First-principles data

* Rb7Na4La4AuF24 (P1, #1), spin-paired calculation: r2SCAN+U density 4.24 g/cm³
* ScPtCu2 (Pmmn, #59), slab: large: RPBE adsorption energy of O by RPBE -1.048 eV